## C6H10N2Na2O10S2Zn [P21/c]
r2SCAN+rVV10 results
formation energy from the elements: -0.93 eV/atom